Calculated properties

Formula; Symmetry; Theory; Remark; Energy of formation [eV per atom]
Sr4Hf4O11; Pmm2; SevenNet-0 (machine-learned potential); -; -3.21
tetragonal Ti4Pd4Zn; I4/mmm; r2SCAN+SOC; doubtful: it includes the strain energy of another functional's geometry; -0.48
BaSb2Ga2O7; R32; PBEsol; -; -1.93
orthorhombic ordered Sc2Te0.5Se0.5; Cmcm; HSE06; -; -0.91
rhombohedral NaTl2BiI6; R3; AM05; doubtful: it includes the strain energy of another functional's geometry; -0.75
Hf2Zr2TiSe10; Cm; r2SCAN; doubtful: it includes the strain energy of another functional's geometry; -1.50
Hf2WAl3; R-3m; MACE-MPA-0 (machine-learned potential); -; -0.35
rhombohedral Ti2RhC; R-3m; AM05; doubtful: it includes the strain energy of another functional's geometry; -0.76